Hf6CN3 [Pm, monoclinic], -0.75% biaxial strain in the (100) plane; DFT-PBEsol; DOS near E_F (about ±0.2 eV) 0.512 states/eV per atom; E(ε) − E(0) 2.584 meV atom⁻¹; mean biaxial stress (tension positive) -3.944 GPa
nickel zinc sulfide NiZnS2 [C2/m, monoclinic]; PW91 (remark: doubtful); DOS near E_F (about ±0.2 eV) 0.306 states/eV per atom
Ga4Sb3Bi [Pmm2, orthorhombic]; DFT-PBEsol (remark: doubtful); DOS near E_F (about ±0.2 eV) 0.021 states/eV per atom
hafnium zirconium niobium nitride HfZrNb2N4 [Pmm2, orthorhombic]; r2SCAN+rVV10; DOS near E_F (about ±0.2 eV) 0.416 states/eV per atom
gallium antimonide GaSb [P4/mmm, tetragonal]; DFT-PBEsol; DOS near E_F (about ±0.2 eV) 0.467 states/eV per atom
hafnium tantalum carbide HfTaC2 [R-3m, rhombohedral]; vdW-DF-cx; DOS near E_F (about ±0.2 eV) 0.277 states/eV per atom; ⟨v_F⟩ 7.497 10⁵ m/s
palladium lead germanide Pd5PbGe [R3m, rhombohedral]; DFT-PBEsol; DOS near E_F (about ±0.2 eV) 0.604 states/eV per atom
PtCoNi2Si4 [Pm]; DFT (r2SCAN); DOS near E_F (about ±0.2 eV) 0.255 states/eV per atom
intermetallic LaNi2Sn2 [I4/mmm, tetragonal], at 4 GPa; DFT-PBEsol; DOS near E_F (about ±0.2 eV) 0.775 states/eV per atom
intermetallic RuFe [Cm, monoclinic], +1% biaxial strain in the (001) plane; PBE+rVV10L (remark: doubtful); DOS near E_F (about ±0.2 eV) 1.475 states/eV per atom
lead tin germanide Pb2SnGe [P-4m2, tetragonal], -3% uniaxial strain along [110], other dimensions held; DFT (LDA); DOS near E_F (about ±0.2 eV) 0.127 states/eV per atom; E(ε) − E(0) 5.769 meV atom⁻¹; uniaxial stress (tension positive) -1.981 GPa
O3-type NaVS2; DFT-PBEsol (remark: not the ground state); DOS near E_F (about ±0.2 eV) 1.050 states/eV per atom; ⟨v_F⟩ 0.822 10⁵ m/s; maximum spin magnetic moment on a single atom 1.828 μB
HgSiN2 [P3m1, trigonal], +2.4% biaxial strain in the (11-20) plane; DFT-PBE (remark: doubtful); DOS near E_F (about ±0.2 eV) 0.141 states/eV per atom; E(ε) − E(0) 11.75 meV atom⁻¹
Cd3Se2Te [I4/mmm]; DFT-PBEsol; DOS near E_F (about ±0.2 eV) 0.254 states/eV per atom
BaTiPCl [R3m]; PW91 (remark: doubtful); DOS near E_F (about ±0.2 eV) 0.575 states/eV per atom
intermetallic LaZn2 [P6/mmm, hexagonal]; DFT-PBEsol; DOS near E_F (about ±0.2 eV) 0.825 states/eV per atom; ⟨v_F⟩ 4.042 10⁵ m/s
strontium aluminum germanide SrAl2Ge2 [P-3m1, trigonal]; LAK; DOS near E_F (about ±0.2 eV) 0.038 states/eV per atom
intermetallic PdCd3 [Pm-3m, cubic]; r2SCAN+rVV10; DOS near E_F (about ±0.2 eV) 0.293 states/eV per atom; ⟨v_F⟩ 12.48 10⁵ m/s
As [Pm-3m]; DFT (LDA) (remark: doubtful); DOS near E_F (about ±0.2 eV) 0.396 states/eV per atom
platinum silicide Pt2Si [P-62m, hexagonal]; LDA+SOC; DOS near E_F (about ±0.2 eV) 0.202 states/eV per atom
cadmium tin selenide CdSnSe2 [P4mm, tetragonal]; DFT (LDA) (remark: doubtful); DOS near E_F (about ±0.2 eV) 0.245 states/eV per atom
niobium sulfide NbS2 [P-3m1, trigonal], on the lattice of PtS2; vdW-DF-cx; DOS near E_F (about ±0.2 eV) 0.901 states/eV per atom; ⟨v_F⟩ 3.194 10⁵ m/s; Voigt–Reuss–Hill shear modulus 47.26 GPa; E_VRH 123.1 GPa; c11 144.1 GPa; c12 52.03 GPa
intermetallic Co4InTl [P-6m2, hexagonal], at 6 GPa; AM05; DOS near E_F (about ±0.2 eV) 1.755 states/eV per atom; spin polarization near the Fermi level -67.09 %; maximum spin magnetic moment on a single atom 1.307 μB
intermetallic ZrTiIr4 [F-43m, cubic], at 20 GPa; rev-vdW-DF2; DOS near E_F (about ±0.2 eV) 0.998 states/eV per atom